Task: estimate the r2SCAN+rVV10 result for C22H13IO2 (P-1).
Answer: iodine 5p occupation number per atom 4.9 and occupied I 5p band center relative to the valence band maximum -1.98 eV

Task: estimate the r2SCAN+U result for TlCr3O8 (C2/m, no. 12).
Answer: thallium 6s occupation number per atom 1.9, occupied Tl 6s band center relative to the valence band maximum -2.34 eV, thallium 6p occupation number per atom 0.4, occupied Tl 6p band center relative to the valence band maximum -3.39 eV, chromium 3d occupation number per atom 3.9 and occupied Cr 3d band center relative to the valence band maximum -3.84 eV

Q: What does r2SCAN+U give for Ba2CuFe2F14 (C2/c, no. 15)?
A: The fluorine 2p occupation number per atom is 5.7 and the occupied F 2p band center relative to the valence band maximum is -2.65 eV.

Q: What does r²SCAN give for MnZn6Ga (Amm2, no. 38)?
A: The gallium 4p occupation number per atom is 3.4 and the band center ε_4p − EF of occupied Ga states is -4.03 eV.

Q: What does r²SCAN give for La6AgAl5 (Cmmm, no. 65)?
A: The aluminum 3p occupation number per atom is 2.0 and the band center ε_3p − EF of occupied Al states is -1.38 eV.

Q: What does r2SCAN+U give for Li2PaPuCl8 (P-1, no. 2)?
A: The protactinium 6d occupation number per atom is 1.5, the band center ε_6d − EF of occupied Pa states is -5.82 eV, the protactinium 5f occupation number per atom is 1.9, the band center ε_5f − EF of occupied Pa states is -1.63 eV, the plutonium 6d occupation number per atom is 1.1 and the plutonium 5f occupation number per atom is 5.7.

Task: estimate the r²SCAN result for La2MgAl (Imm2, no. 44).
Answer: lanthanum 5d occupation number per atom 2.5, band center ε_5d − EF of occupied La states -1.20 eV, lanthanum 4f occupation number per atom 0.1, band center ε_4f − EF of occupied La states -0.74 eV, aluminum 3p occupation number per atom 2.3 and band center ε_3p − EF of occupied Al states -1.52 eV

Task: estimate the r²SCAN result for HfRuSn (P-62m, no. 189).
Answer: hafnium 5d occupation number per atom 3.0, band center ε_5d − EF of occupied Hf states -2.50 eV, ruthenium 4d occupation number per atom 7.5, band center ε_4d − EF of occupied Ru states -2.33 eV, tin 5s occupation number per atom 1.2 and band center ε_5s − EF of occupied Sn states -8.44 eV